DFT results

## Hf2MoSnTe6S2 (space group P2/m, No. 10)
rev-vdW-DF2 results
magnetization M: 0.13 μB/atom

## WCr2PtC (space group P4/mmm, No. 123)
AM05 results
magnetization M: 0.00 μB/atom

## Pu2Pt2Sn (space group P4/mbm, No. 127)
HSE06 results
magnetization M: 2.07 μB/atom

## MnPtCoGe (space group F-43m, No. 216)
HSE06 results
magnetization M: 1.50 μB/atom